Computed values

formula & symmetry & system & method & energy relative to the P3m1 order with 25% unlike pairs [meV/atom] \\
\hline
AlGaN2 & P3m1 & P3m1 order with 12% unlike pairs & r2SCAN & -0.575 \\
In₂NP & No. 156 & P3m1 order with 50% unlike pairs & PBEsol & 16.68 \\